Computed values

crystal & case & theory & remark & result \\
\hline
gaseous Ga(C5Me5)Me2⁻ & doublet, rearranged, anion of: dimethyl(pentamethylcyclopentadienyl)gallium & ωB97X-D3(BJ) & - & zero-point vibrational energy 7.952 eV \\
gaseous GaMe2(vinyl)⁻ & doublet, anion of: dimethyl(vinyl)gallium & ωB97X-D3(BJ) & the ion is at best metastable & zero-point vibrational energy 3.025 eV \\
gaseous GeCl2(OH) & name: dichloro(hydroxo)germanium & ωB97X-D3(BJ) & - & zero-point vibrational energy 0.441 eV; harmonic frequency of the softest vibrational mode 130 cm^-1; highest harmonic frequency 3864 cm^-1 \\
gaseous GeH2(iBu)⁺ & singlet, cation of: dihydrido(isobutyl)germanium & ωB97X-D3(BJ) & - & zero-point vibrational energy 3.758 eV \\